Simulation summary

amorphous Al2O3 with 7.2 OH per 100 Å² of surface, reaction O-[C3H9Si]* + AlMe3 → O-AlMe2* + [C3H9Si]Me (AlMe3 = trimethylaluminium) at a full inhibitor layer of (dimethylamino)trimethylsilane (bound by SiMe3(NMe2) + H* → SiC3H9* + C2H7N; 2.7 per nm²), less one molecule per cell,, 10 Pa gas pressure, 1.11 nm² cell / transition-state theory on optB88-vdW//r²SCAN+rVV10 (remark: not checked against measurements; from a constrained structure, not a true saddle; one patch of a glass that a learned potential made; the slab has a lower form; with estimated vibrations) / log k (base 10, k in s⁻¹) for the surface reaction from the adsorbed state at 250 °C: -7.4
amorphous SiO2 with 4.1 OH per 100 Å² of surface, reaction [C2H3O2]* + Hf(OiPr)4 → OiPr* + [C2H3O2]Hf(OiPr)3 (Hf(OiPr)4 = tetraisopropoxohafnium) at a full inhibitor layer of acetic acid (bound by AcOH + OH* → C2H3O2* + H2O; 3.4 per nm²), less one molecule per cell,, 10 Pa gas pressure, 1.45 nm² cell / transition-state theory on optB88-vdW//r²SCAN+rVV10 (remark: not checked against measurements; an unconfirmed saddle; one patch of a glass that a learned potential made; the slab has a lower form; with estimated vibrations) / log k (base 10, k in s⁻¹) for the surface reaction from the adsorbed state at 250 °C: 4.0
amorphous HfO2 with 6.7 OH per 100 Å² of surface, reaction tBuCOOH → O2CtBu* + H* (by O-H scission; tBuCOOH = pivalic acid), 10 Pa gas pressure, 1.19 nm² cell / transition-state theory on ωB97M-V//r²SCAN+rVV10 (remark: r2SCAN+rVV10 missed its lab check on sticking probabilities; a lower path may exist; an unconfirmed saddle; one patch of a glass that a learned potential made; other bonds change too; with estimated vibrations) / log k (base 10, k in s⁻¹) for the surface reaction from the adsorbed state at 250 °C: 10.8
amorphous Si3N4 with 4.3 NH2 and 4.3 NH per nm², reaction [C4H10N]H* + Ru(EtCp)2 → [C4H10N]Ru(EtCp)* + EtCpH (Ru(EtCp)2 = bis(ethylcyclopentadienyl)ruthenium) at a full inhibitor layer of butylamine (bound by BuNH2 → C4H11N*; 1.7 per nm²), 1.16 nm² cell, gas at 10 Pa / transition-state theory on optB88-vdW//r²SCAN+rVV10 (remark: not checked against measurements; a spectator ligand has slipped on or left its metal; an unconfirmed saddle; its edge-sharing tetrahedra may be unusually reactive; one patch of a glass that a learned potential made; other bonds change too; the slab has a lower form; with estimated vibrations) / log k (base 10, k in s⁻¹) for the surface reaction from the adsorbed state at 250 °C: -18.9
clean platinum (111) surface, reaction Ru(tmm)(CO)3 → Ru(tmm)(CO)2* + CO* (Ru(tmm)(CO)3 = tricarbonyl(trimethylenemethane)ruthenium) at a full inhibitor layer of ethanol (bound by EtOH → C2H5O* + ½ H2; 4.2 per nm²), less one molecule per cell,, 10 Pa gas pressure, 1.67 nm² cell / transition-state theory on rev-vdW-DF2//r²SCAN+rVV10 (remark: not checked against measurements; from a constrained structure, not a true saddle; the top may be a constrained point on the way into the layer; with estimated vibrations) / log k (base 10, k in s⁻¹) for the surface reaction from the adsorbed state at 250 °C: 2.3
clean tungsten (110) surface, reaction HfCp(OMe)3 → Hf(C5H5)(OMe)2* + OMe* (HfCp(OMe)3 = (cyclopentadienyl)trimethoxohafnium) at a full inhibitor layer of (dimethylamino)trimethylsilane (bound by SiMe3(NMe2) → SiC5H14N* + ½ H2; 2.0 per nm²), 10 Pa gas pressure, 1.48 nm² cell / transition-state theory on optB88-vdW//r²SCAN+rVV10 (remark: not checked against measurements; from a constrained structure, not a true saddle; its electronic state is in doubt; the inhibitors move aside, over an unknown barrier; with estimated vibrations) / log k (base 10, k in s⁻¹) for the surface reaction from the adsorbed state at 250 °C: -11.1
clean ruthenium (0001) surface, reaction Ru(tmm)(CO)3 → Ru(tmm)(CO)2* + CO* (Ru(tmm)(CO)3 = tricarbonyl(trimethylenemethane)ruthenium) at a full inhibitor layer of methanesulfonic acid (bound by MeSO3H → CH3SO3* + ½ H2; 5.7 per nm²), 10 Pa gas pressure, 1.57 nm² cell / transition-state theory on optB88-vdW//r²SCAN+rVV10 (remark: not checked against measurements; a structure isn't fully relaxed; an inhibitor lifts off the surface, over an unknown barrier; from a constrained structure, not a true saddle; includes a rearrangement of the surface; the inhibitors move aside, over an unknown barrier; with estimated vibrations) / log k (base 10, k in s⁻¹) for the surface reaction from the adsorbed state at 250 °C: -31.4
amorphous Ta2O5 with 4.7 OH per 100 Å² of surface, reaction O-H* + Ru(tmm)(CO)3 → O-Ru(CO)3(tmm·H)* (Ru(tmm)(CO)3 = tricarbonyl(trimethylenemethane)ruthenium) at a full inhibitor layer of bis(dimethylamino)dimethylsilane (bound by SiMe2(NMe2)2 + H* → SiC4H12N* + C2H7N; 3.1 per nm²), 10 Pa gas pressure, 1.27 nm² cell / transition-state theory on rev-vdW-DF2//r²SCAN+rVV10 (remark: not checked against measurements; an upper limit; from a constrained structure, not a true saddle; one patch of a glass that a learned potential made; the slab has a lower form; the true top may be higher; with estimated vibrations) / log k (base 10, k in s⁻¹) for the surface reaction from the adsorbed state at 250 °C: -12.5
amorphous TiO2 with 4.1 OH per 100 Å² of surface, reaction Ru(tmm)(CO)3 → Ru(tmm)(CO)2* + CO (Ru(tmm)(CO)3 = tricarbonyl(trimethylenemethane)ruthenium) at a full inhibitor layer of acetylacetone (enol) (bound by Hacac + OH* → C5H7O2* + H2O; 2.0 per nm²), 10 Pa gas pressure, 1.46 nm² cell / transition-state theory on ωB97M-V//r²SCAN+rVV10 (remark: not checked against measurements; an unconfirmed saddle; one patch of a glass that a learned potential made; with estimated vibrations) / log k (base 10, k in s⁻¹) for the surface reaction from the adsorbed state at 250 °C: -5.9
bare Cu(111), reaction Hf(OtBu)4 → Hf(OtBu)3* + OtBu* (Hf(OtBu)4 = tetrakis(tert-butoxo)hafnium) at a full inhibitor layer of butanethiol (bound by BuSH → C4H9S* + ½ H2; 6.1 per nm²), less one molecule per cell,, 1.48 nm² cell, gas at 10 Pa / transition-state theory on rev-vdW-DF2//r²SCAN+rVV10 (remark: not checked against measurements; a surface atom is drawn up, over an unknown barrier; from a constrained structure, not a true saddle; with estimated vibrations) / log k (base 10, k in s⁻¹) for the surface reaction from the adsorbed state at 250 °C: -30.8
amorphous WO3 with 4.1 OH per nm² (a model of tungsten's native oxide), carrying the product of O-H* + MoO2Cl2 → O-MoO2Cl* + HCl, reaction MoO2Cl* + H2 → MoHOCl(OH)*, 10 Pa gas pressure, 1.46 nm² cell / transition-state theory on HSE06-D3(BJ)//r²SCAN+rVV10 (remark: not checked against measurements; one patch of a glass that a learned potential made; the precursor's own reaction is doubtful; with estimated vibrations) / log k (base 10, k in s⁻¹) for the surface reaction from the adsorbed state at 250 °C: -7.4